formula  system  functional  remark  bond dissociation energy at 0 K [eV]
Co(CO)2(NO) + N2 dissociation channel of the isolated Co(CO)2(NO)(N2) molecule  -  r²SCAN-D4//ωB97X-D3(BJ)  not checked against measurements  0.83
reaction C2F3Cl(g) → CFClCF(g) + F(g)  parent molecule: chlorotrifluoroethylene  B2GP-PLYP-D3(BJ)//ωB97X-D3(BJ)  not checked against measurements  5.37
gas-phase dissociation GaMe(NH3) → GaMe + NH3  -  ωB97M-V//ωB97X-D3(BJ)  not checked against measurements  0.30
the gas-phase dissociation WCl5(SMe2) → WCl4(SMe2) + Cl  -  r²SCAN-D4//ωB97X-D3(BJ)  not checked against measurements  2.83